Computed values

amorphous Ga-Zn oxide (Ga:Zn = 1:1), O atom (neighbours Ga at 1.88 Å (which has 4 O), Zn at 1.97 Å (4 O), Ga at 2.00 Å (6 O)), defect-free, quenched sample 7, 1 eV broadening, energy scale calibrated to ZnO's measured peak | r²SCAN with half a core hole (remark: not checked against measurements; a learned potential made the glass) | maximum cross-section σ_max of the 1st of 2 O K-edge absorption peaks 1.43 Mb | O K-edge absorption cross section at the 2nd of 2 peaks 0.86 Mb
amorphous indium-gallium oxide (2:1 In:Ga), O atom (of a hydroxyl; neighbours In at 2.17 Å (which has 6 O), In at 2.19 Å (6 O), In at 2.24 Å (6 O); H at 1.013 Å; 1.01 Å from the defect) at interstitial H (charge +1; as a hydroxyl; nearest metals In at 2.4 Å, In at 2.6 Å, In at 2.7 Å, In at 2.7 Å and Ga at 2.9 Å), spectral broadening 1 eV, measured ZnO peak used as the energy calibration standard | r²SCAN with half a core hole (remark: not checked against measurements; a learned potential made the glass) | maximum cross-section σ_max of the 1st of 4 O K-edge absorption peaks 0.68 Mb | O K-edge absorption cross section at the 2nd of 4 peaks 0.95 Mb | oxygen K-edge X-ray absorption cross section at peak 3 of 4 1.33 Mb | σ_abs at the 4th of 4 O K-edge maxima 0.36 Mb
amorphous In-Zn oxide (In:Zn = 1:2), O atom (of a hydroxyl; neighbours Zn at 2.03 Å (which has 5 O), Zn at 2.05 Å (4 O), In at 2.26 Å (6 O); H at 0.969 Å; 0.97 Å from the defect) at interstitial H (charge +1; as a hydroxyl; nearest metals Zn at 2.4 Å, Zn at 2.4 Å, Zn at 2.5 Å, Zn at 2.6 Å and In at 2.8 Å), 1 eV broadening, energy scale calibrated to ZnO's measured peak | r²SCAN with a full core hole (remark: not checked against measurements; a learned potential made the glass) | maximum cross-section σ_max of the 1st of 3 O K-edge absorption peaks 0.97 Mb | O K-edge absorption cross section at the 2nd of 3 peaks 0.94 Mb | oxygen K-edge X-ray absorption cross section at peak 3 of 3 1.24 Mb
a-InGaZnO4 obtained at a quenching rate of 3 K ps⁻¹, O atom (neighbours Ga at 1.85 Å (which has 4 O), In at 2.02 Å (5 O), In at 2.13 Å (5 O)), defect-free, melt-quenched sample 8, broadened by 1 eV, energy scale aligned to the experimental peak of ZnO | r²SCAN with half a core hole (remark: not checked against measurements; a learned potential made the glass) | maximum cross-section σ_max of the 1st of 2 O K-edge absorption peaks 1.02 Mb | O K-edge absorption cross section at the 2nd of 2 peaks 0.99 Mb
amorphous gallium-zinc oxide (1:2 Ga:Zn), O atom (neighbours Ga at 1.83 Å (which has 4 O), Ga at 1.83 Å (4 O), Zn at 2.00 Å (5 O)), defect-free, melt-quenched sample 4, broadened by 1 eV, energy scale aligned to the experimental peak of ZnO | r²SCAN with half a core hole (remark: not checked against measurements; a learned potential made the glass) | maximum cross-section σ_max of the 1st of 3 O K-edge absorption peaks 1.52 Mb | O K-edge absorption cross section at the 2nd of 3 peaks 0.85 Mb | oxygen K-edge X-ray absorption cross section at peak 3 of 3 0.66 Mb
amorphous indium-gallium oxide (1:5 In:Ga), O atom (neighbours Ga at 1.83 Å (which has 4 O), Ga at 1.84 Å (4 O), In at 2.19 Å (6 O)), defect-free, melt-quenched sample 6, broadened by 1 eV, energy scale aligned to the experimental peak of ZnO | LAK with a full core hole on r²SCAN geometries (remark: not checked against measurements; a learned potential made the glass) | maximum cross-section σ_max of the 1st of 2 O K-edge absorption peaks 1.06 Mb | O K-edge absorption cross section at the 2nd of 2 peaks 0.37 Mb
amorphous Ga-Zn oxide (Ga:Zn = 2:1), O atom (neighbours Ga at 1.82 Å (which has 4 O), Ga at 1.88 Å (4 O), Zn at 1.99 Å (4 O)), defect-free, quenched sample 6, 1 eV broadening, energy scale calibrated to ZnO's measured peak | r²SCAN with half a core hole (remark: not checked against measurements; a learned potential made the glass) | maximum cross-section σ_max of the 1st of 3 O K-edge absorption peaks 1.25 Mb | O K-edge absorption cross section at the 2nd of 3 peaks 0.85 Mb | oxygen K-edge X-ray absorption cross section at peak 3 of 3 0.77 Mb
amorphous gallium-zinc oxide (5:1 Ga:Zn), O atom (neighbours Ga at 1.86 Å (which has 4 O), Ga at 1.86 Å (4 O), Ga at 1.90 Å (4 O)), defect-free, melt-quenched sample 7, broadened by 1 eV, energy scale aligned to the experimental peak of ZnO | r²SCAN with half a core hole (remark: not checked against measurements; a learned potential made the glass) | O K-edge XAS cross section at the maximum of the sole peak 1.64 Mb
amorphous indium-gallium oxide (1:2 In:Ga), O atom (neighbours Ga at 1.86 Å (which has 4 O), Ga at 1.87 Å (4 O), In at 2.10 Å (4 O)), defect-free, melt-quenched sample 7, broadened by 1 eV, energy scale aligned to the experimental peak of ZnO | r²SCAN with a full core hole (remark: not checked against measurements; a learned potential made the glass) | maximum cross-section σ_max of the 1st of 3 O K-edge absorption peaks 1.08 Mb | O K-edge absorption cross section at the 2nd of 3 peaks 1.09 Mb | oxygen K-edge X-ray absorption cross section at peak 3 of 3 0.50 Mb
amorphous InGaZnO_x (In/Ga/Zn molar ratio 2/3/1), O atom (neighbours Ga at 1.83 Å (which has 4 O), Ga at 1.99 Å (5 O), In at 2.18 Å (6 O)), defect-free, melt-quenched sample 7, broadened by 1 eV, energy scale aligned to the experimental peak of ZnO | LAK with a full core hole on r²SCAN geometries (remark: not checked against measurements; a learned potential made the glass) | maximum cross-section σ_max of the 1st of 4 O K-edge absorption peaks 0.84 Mb | O K-edge absorption cross section at the 2nd of 4 peaks 0.82 Mb | oxygen K-edge X-ray absorption cross section at peak 3 of 4 0.85 Mb | σ_abs at the 4th of 4 O K-edge maxima 0.38 Mb
Ga2O3 with an amorphous structure, O atom (neighbours Ga at 1.90 Å (which has 4 O), Ga at 1.90 Å (4 O), Ga at 1.98 Å (5 O)), defect-free, melt-quenched sample 8, broadened by 1 eV, energy scale aligned to the experimental peak of ZnO | r²SCAN with a full core hole (remark: not checked against measurements; a learned potential made the glass) | maximum cross-section σ_max of the 1st of 3 O K-edge absorption peaks 1.22 Mb | O K-edge absorption cross section at the 2nd of 3 peaks 0.92 Mb | oxygen K-edge X-ray absorption cross section at peak 3 of 3 0.44 Mb
amorphous InGaZnO_x (In/Ga/Zn molar ratio 3/1/1), O atom (neighbours Zn at 1.96 Å (which has 4 O), Zn at 2.05 Å (4 O), In at 2.15 Å (6 O), In at 2.21 Å (6 O)), defect-free, melt-quenched sample 5, broadened by 1 eV, energy scale aligned to the experimental peak of ZnO | LAK with a full core hole on r²SCAN geometries (remark: not checked against measurements; a learned potential made the glass) | maximum cross-section σ_max of the 1st of 2 O K-edge absorption peaks 1.01 Mb | O K-edge absorption cross section at the 2nd of 2 peaks 0.91 Mb